DFT results

Compound; Space group; Method; Maximum speed of sound in any direction [km s⁻¹]; Lowest elastic wave velocity along any direction [km s⁻¹]
NaBF4; Pmn21, orthorhombic; DFT (r2SCAN); 4.71; 1.76